Calculations on MgAl15Hf7AsO40 [Pm, No. 6] with r2SCAN0 yield a calculated E_gap of 7.31 eV.
Calculations on ScAl3N4 [Pmn2_1, No. 31] with HSE yield a calculated E_gap of 5.05 eV.
Calculations on CuAuAl2O4 [R-3m, No. 166] with HSE yield a calculated E_gap of 2.24 eV.
With r²SCAN, we obtain for Ca14Ti13H2O39 [Pm, No. 6] a calculated E_gap of 2.45 eV.